First-principles data

tetragonal Y5AgIn4 (space group P4/mmm, #123)
functional: MS-PBEl
density of electronic states g(E) within roughly 0.2 eV on either side of the Fermi level: 0.662 states/eV per atom